anatase-type TiO2 with Ti-site co-doping by 1 Zn and 2 Sb per 16 formula units, lowest-energy arrangement identified, zero stress, space group C2, ideal anatase setting with a ≤ b, monodomain, clamped (constant-strain) response at 0 K by r²SCAN+rVV10 with PBEsol's Born charges and ε∞ (remark: this method missed its lab check) => εr along b between E = −1 and +1 MV/cm 44.8, induced polarization ΔPb at 1 MV/cm (E ∥ b, polarity with the weaker response) 3.85 μC cm⁻², charged energy density for a b-axis field of 1 MV/cm with the dielectrically stiffer polarity 1.91 J/cm³, b-axis polarisation at 1 MV/cm relative to zero field (softer sense) 3.90 μC cm⁻², stored energy density U under an electric field of 1 MV/cm in the more polarizable sense along b 1.95 J/cm³
the C54 TiSi2(001) / 7 atomic planes of N-terminated rock-salt TaN(111) / C54 TiSi2(001) junction, listed from the bottom up, matched at 3:7:3 surface cells, strained by up to 0.4%, each crystal's close-packed rows turned from the last one's by 18° then 18°, with a the shortest axis and c the longest by LAK + Landauer transport (remark: the same calculation in r2SCAN missed its lab check on sharp joins of pure metals; an idealized interface; a layer is distorted or partly rebuilt) => specific resistance 7.23 fΩ m², mean electron reflectance 79.7 %, Landauer conductance per unit area 0.1103 ×10¹⁵ S/m²
Co (space group P63/mmc), S trapped at a vacancy, ferromagnetic, vacancies in equilibrium, under 1 bar each of H2S and H2, if no compound forms by RPBE (remark: not checked against measurements) => log10 of the equilibrium concentration of dissolved S in atoms per host atom at 100 °C -15.4, log10 of the equilibrium concentration of dissolved S in atoms per host atom at 400 °C -8.9, log10 of the equilibrium concentration of dissolved S in atoms per host atom at 800 °C -5.8
cubic Sc2O3, Ni interstitial defect by hybrid DFT (HSE06) (remark: a lower state may be missing; a further charge may be stable; this method missed its lab check) => lowest stable net charge 0.00 e
added oxygen atom in amorphous Cu50Ta50, no ZPVE, mean of per-cell values by PBEsol on rescaled r²SCAN geometries (remark: not checked against measurements; for H in metallic glasses such barriers are mostly above the measured ones; a learned potential made the glass) => Ea,perm (per atom, vs. triplet O2 gas) -2.22 eV
indium on the hafnium site near the interface of a-HfO2 on a-InGa3Zn2O8, distance to interface 1 = 0.4 Å, in a-HfO2, O coordination number 6 by TASK (remark: one site in one model; a metastable level in HSE06; involves a charge at which the stack's own anions bond to each other; not converged with the cell's size; the same calculation in HSE06 missed its lab check) => +1/0 CTL referenced to the VBM of amorphous InGa3Zn2O8 1.12 eV
monoclinic ZrO2 (space group P2_1/c), F interstitial defect paired with a Nb-for-Zr substitution, net charge 0 e by DFT (r2SCAN) (remark: such values missed their lab check) => initial-state shift in O 1s core-electron binding energy (ΔCEBE) from its perfect-crystal value, for a single atom 0.3 Å from the defect center 0.26 eV, initial-state O 1s core-level binding-energy shift relative to the perfect crystal (single atom 2.5 Å from the defect center, lower value of the 2 inequivalent sites at that distance) -0.28 eV, initial-state O 1s core-level binding energy shift relative to the pristine crystal, averaged over 2 atoms at 2.5 Å from the defect center (higher value of 2 inequivalent site types at that distance) 0.16 eV, O 1s core-electron binding energy shift ΔCEBE referenced to defect-free bulk (initial-state model, mean of 2 atoms at a distance of 2.9 Å from the defect centre) -0.06 eV, initial-state shift in O 1s core-electron binding energy (ΔCEBE) from its perfect-crystal value, for a single atom 3.1 Å from the defect center 0.68 eV, initial-state shift in O 1s core-electron binding energy (ΔCEBE) from its perfect-crystal value, for a single atom 3.3 Å from the defect center -0.12 eV
zinc-blende InP (space group F-43m), In on P's site, net spin 2 μB at charge 0 and 1 μB at charge -1 by DD-r²SCAN => configuration-coordinate difference ΔQ between the q = 0 and q = -1 equilibrium geometries 3.14 amu^½ Å, largest single-atom relaxation between charge states 0 and -1 0.15 Å